Simulation summary

| compound | space group | system | functional | result | measured |
|---|---|---|---|---|---|
| Al₄CuPt₂ | R-3m | - | DFT (PBEsol) | incompressibility 156 GPa | - |
| ScSbO₄ | P2/c | - | r2SCAN meta-GGA | lattice thermal conductivity κ_a at 300 K from r2SCAN BTE calculations 14.97 W/mK; lattice thermal cond. κ_latt ∥ b (T = 300 K, r2SCAN, Boltzmann eq.) 14.57 W/mK; κ_ph ∥ c (300 K, BTE, r2SCAN) 18.03 W/mK; thermal-conductivity-weighted median phonon mean free path at 300 K from r2SCAN BTE calculations 58.8 nm; isotope-pure κ_ph at T = 300 K, averaged over directions (BTE, r2SCAN) 15.92 W/mK; relative weight of four-phonon processes in the scattering of heat-conducting phonons at 300 K (r2SCAN Boltzmann transport) 2.0 % | - |
| PtS | P4₂/mmc | (101)-oriented surface | r2SCAN meta-GGA | ionization potential (IP) 5.67 eV | - |
| Bi₂Te₃ | R-3m | - | HSE06+D3 | magnetic moment 0.00 μ_B/atom | - |
| BeZnTe₂ | I-42d | temperature: 300 | Boltzmann equation in r²SCAN+rVV10 | orientation-averaged phonon thermal conductivity at 300 K from r²SCAN Boltzmann transport calculations 16.78 W/mK; lowest directional κ_L at 300 K (r2SCAN+vdW) 15.9 W/mK; κ_L,max/κ_L,min at 300 K (r2SCAN, BTE) 1.08; r2SCAN Boltzmann-equation mean phonon linewidth relative to frequency at 300 K 0.51 %; off-diagonal fraction κ_OD/κ_L at 300 K (BTE, r2SCAN) 0.85 % | - |
| Mn₉Zn₇S₁₆ | P-4 | gap: HSE06, wavelength: 193, period: 100, width: 30, height: 150 | r²SCAN with the gap of HSE06, with independent particles | refractive index n of the film at 193 nm 2.30; extinction coefficient κ of the film at a wavelength of 193 nm 1.23 | - |
| SnSi₁₀N₁₄ | P2₁/m | - | r2SCAN meta-GGA | magnetic moment 0.00 μ_B/atom | - |
| Fe2CoAl | F-43m | - | phonons alone in PBEsol, with the spins held in order, at 300 K | electron-phonon resistivity ρ_e-ph at T = 300 K 12.35 μΩ·cm; phonon-limited electron mean free path at 300 K 14.8 nm | - |
| BaC3F | P-3m1 | - | r2SCAN meta-GGA | absolute reflectance anisotropy between polarizations at 555 nm 72 points | - |
| HgAg₂GeTe₄ | I-4 | - | r²SCAN+rVV10 with the gap of HSE06, with independent particles | extinction coefficient κ of the film at a wavelength of 365 nm 1.29; refractive index n of the film at 365 nm 2.87 | - |
| V₂O | P4₂/mnm | non-spin-polarized | r2SCAN meta-GGA | mean atomic volume 10.7 Å³/atom | - |
| 3R-MoS₂ | R3m | temperature: 300 | r²SCAN+D4 | κ_L along the highest-κ direction at 300 K (r2SCAN, BTE) 101.35 W/mK; isotope-pure κ_ph at T = 300 K, averaged over directions (BTE, r2SCAN) 80.73 W/mK; relative weight of four-phonon processes in the scattering of heat-conducting phonons at 300 K (r2SCAN Boltzmann transport) 2.1 %; thermal-conductivity-weighted median phonon mean free path at 300 K from r2SCAN BTE calculations 148.8 nm; lattice thermal conductivity κ_a at 300 K from r2SCAN BTE calculations 101.35 W/mK; lattice thermal cond. κ_latt ∥ b (T = 300 K, r2SCAN, Boltzmann eq.) 101.35 W/mK | MoS2 (P63/mmc): thermal conductivity = 52 W/(m K) (in the basal plane, 298 K, few-layer, laser-power-dependent Raman) |
| Mg5ZrTa2N8 | P-1 | - | r2SCAN meta-GGA | modulus of elasticity in shear 150 GPa; E-modulus 361 GPa | - |
| Nb₂SrN₄ | P2₁/c | - | r²SCAN with the gap of HSE06, with independent particles | extinction coefficient κ of the film at a wavelength of 193 nm 1.35; refractive index n of the film at 193 nm 2.17 | - |
| Ti₂ZrO | Cmmm | spin-orbit: if heavy | r²SCAN with the coupling to phonons | electronic heat capacity coefficient calculated with r2SCAN, after any correction for spin-orbit interaction 6.90 mJ/(mol K²) | - |
| MoV₅Ca₂Sr₄O₁₈ | P4/mmm | - | r2SCAN meta-GGA | minimum plasma frequency over polarization directions 0.31 eV; ratio of the two largest principal plasma energies (smaller/larger) 1; fraction of incident solar radiation absorbed by a flat surface 62 %; luminous transmittance in daylight (10 nm film) 92 %; −ε_1/ε_2 at 633 nm 0.00; optical reflectivity at a wavelength of 633 nm 15 % | - |
| Sn₂Th₃S₃ | I4/mmm | - | r²SCAN+rVV10 | modulus of elasticity in shear 53 GPa; E-modulus 135 GPa | - |
| Ga₂NiLi | P4/mmm | - | r²SCAN+rVV10 | ratio of the two largest principal plasma energies (smaller/larger) 1; fraction of incident solar radiation absorbed by a flat surface 42 %; luminous transmittance in daylight (10 nm film) 22 %; −ε_1/ε_2 at 633 nm 0.00; optical reflectivity at a wavelength of 633 nm 56 %; absolute reflectance anisotropy between polarizations at 633 nm 11 points | - |
| AlNa₂K₃Ge₂S₈ | P1 | - | r2SCAN meta-GGA | incompressibility 13 GPa | - |
| NbAlBa₄O₈ | Cmmm | - | Boltzmann equation in r²SCAN | off-diagonal fraction κ_OD/κ_L at 300 K (BTE, r2SCAN) 7.17 %; κ_L,max/κ_L,min at 300 K (r2SCAN, BTE) 1.48; lowest principal lattice thermal conductivity at 300 K from the phonon Boltzmann equation with r2SCAN force constants 4.00 W/mK; r2SCAN average phonon linewidth-to-frequency ratio at 300 K 2.4 %; orientation-averaged phonon thermal conductivity at 300 K from r²SCAN Boltzmann transport calculations 5.26 W/mK | - |
| Fe2Ni | P-3m1 | - | G0W0 from PBEsol | PBEsol+G0W0 quasiparticle lifetime of electrons 2 eV above the Fermi level 2.7 fs; inelastic mean free path λ for electrons at 2 eV from one-shot GW with a PBEsol starting point 0.8 nm; inelastic mean free path λ for electrons at 5 eV from one-shot GW with a PBEsol starting point 1.1 nm; τ_h at 2 eV (G₀W₀, PBEsol starting point) 2.5 fs; inelastic mean free path λ_h for holes at 2 eV from one-shot GW with a PBEsol starting point 0.5 nm; PBEsol-based G₀W₀ electron inelastic mean free path ratio (majority over minority spin) at 2 eV 23.4 | - |
| inverse perovskite InSc₃N | - | - | r2SCAN meta-GGA | formation energy per atom -1.26 eV per atom | - |
| MoBO₃ | P6₃/m | - | HSE06 hybrid DFT | magnetic moment 0.00 μ_B/atom | - |
| SiAsPS6 | Cc | - | r²SCAN, static, by perturbation theory | largest static nonlinear optical coefficient d for parallel polarisations 30.60 pm/V; powder-averaged static SHG coefficient 16.32 pm/V | - |